Task: estimate the optB86b-vdW on r2SCAN geometries result for Mn migration by the interstitial mechanism in Pd2Si (P-62m) (remark: not checked against measurements).
Answer: migration barrier (within the (001) plane) 2.98 eV, upper bound on the migration barrier (in all three dimensions) 3.18 eV and solution energy at the highest saddle (against bulk Mn) 3.85 eV

Q: What does HSE06 give for Pt interstitial migration in monoclinic zirconium(IV) oxide (P2_1/c) (path: the lowest for long-range travel along one line, charge +2) (remark: not checked against measurements)?
A: The migration barrier is 3.91 eV.

Q: What does r2SCAN give for vacancy-mediated Sn diffusion in HfN (hafnium(III) nitride) (Fm-3m) (on the N sublattice, in a pair with one N vacancy) (remark: not checked against measurements; activation energies built on it missed their lab check)?
A: The migration barrier (in all three dimensions) is 3.09 eV and the top of the highest hop in which the guest moves (above the lowest guest-vacancy pair) is 2.69 eV.

Task: estimate the r2SCAN result for vacancy-mediated Re diffusion in RhAl (rhodium aluminide) (Pm-3m) (on the Al sublattice, in a pair with one Al vacancy) (remark: not checked against measurements; activation energies built on it missed their lab check).
Answer: migration barrier (in all three dimensions) 3.47 eV and top of the highest hop in which the guest moves (above the lowest guest-vacancy pair) 3.47 eV

Task: estimate the r2SCAN result for vacancy-mediated Cd diffusion in IrSi (iridium monosilicide) (Pnma) (at a Si lattice site with a paired Si vacancy, cell axes ordered b < a < c) (remark: not checked against measurements; an upper bound; activation energies built on it missed their lab check).
Answer: migration barrier (along [010]) 1.44 eV, upper bound on the migration barrier (within the (001) plane) 2.16 eV, upper bound on the migration barrier (in all three dimensions) 2.43 eV and top of the highest hop in which the guest moves (above the lowest guest-vacancy pair) 0.44 eV

Q: What does PBEsol give for Ni migration by the interstitial mechanism in θ-Al2O3 (C2/m) (path: the lowest for long-range travel along one line, charge +2) (remark: not checked against measurements)?
A: The migration barrier is 0.58 eV.

Task: estimate the PBEsol result for diffusion of the W self-interstitial along the (103)[010] symmetric tilt grain boundary in C11b WSi2 (remark: not checked against measurements; a path might leave an antisite behind; may depend on the cell's width).
Answer: migration barrier (along [-301]) 3.84 eV, migration barrier in the easiest direction minus the bulk's 0.65 eV and migration barrier in the easiest direction minus the bulk's, plus the segregation energy -2.59 eV

Task: estimate the optB86b-vdW on r2SCAN geometries result for vacancy-mediated Si diffusion in TiRu (Pm-3m) (on the Ru sublattice, in a pair with one Ru vacancy) (remark: not checked against measurements; a structure wasn't relaxed in its final electronic state; an upper bound; activation energies built on it missed their lab check).
Answer: migration barrier (in all three dimensions) 3.91 eV and top of the highest hop in which the guest moves (above the lowest guest-vacancy pair) 2.09 eV